[HSE06 on r²SCAN geometries] amorphous In-Ga oxide (In:Ga = 2:1), O atom (bonded to 2 In and 2 Ga; 3.05 Å from the defect) at interstitial H (charge -1; as H on metal; nearest metals Ga at 1.7 Å, In at 1.9 Å, In at 2.9 Å, In at 3.2 Å and Ga at 3.6 Å) (remark: such values missed their lab check; a learned potential made the glass; usually not the lowest form at this charge): quadrupole coupling C_Q of ¹⁷O = -1.97 MHz